According to r2SCAN meta-GGA, near-interface Cu_Ga plus H in an a-HfO2/a-InGaZnO4 stack (3.1 Å from interface 1 on the amorphous InGaZnO4 side) (remark: one site in one model; shallow levels aren't counted) has a most stable defect charge state with the Fermi energy at the amorphous InGaZnO4 valence-band edge of 1 e and a stable charge state at the CBM of amorphous InGaZnO4 of 0.00 e.
At the HISS level, N_O near the a-Al2O3/a-InGaZnO4 interface (site with 2 Ga, 1 In and 1 Zn neighbors in amorphous InGaZnO4, 6.6 Å away from interface 2) (remark: one site in one model; shallow levels aren't counted; includes a wider rearrangement of the stack; a more oxidized form may be more stable) shows a most stable defect charge state with the Fermi energy at the amorphous InGaZnO4 valence-band edge of 5 e and a stable charge state at the CBM of amorphous InGaZnO4 of -1 e.
According to TASK, N on O's site with added H near the interface of amorphous SiO2 on amorphous InGaZnO4 (model 2) (6.4 Å into the amorphous InGaZnO4 from interface 1) (remark: one site in one model; shallow levels aren't counted; includes a wider rearrangement of the stack; its depth differs with its charge) has a most stable defect charge state with the Fermi energy at the amorphous InGaZnO4 valence-band edge of 5 e and a stable charge state at the CBM of amorphous InGaZnO4 of 0.00 e.